Simulation summary

Au3Sb2 (Ibam), Ga substituting for Sb, 1 in 12 / PET-MAD-S 1.6 (machine-learned potential) / substitution energy -0.37 eV
InAl2P3 (P3m1), Zn substituting for Al (site 4 of 4), 1 in 16 / SCAN+rVV10 (remark: doubtful: it includes the strain energy of another functional's geometry) / substitution energy 1.54 eV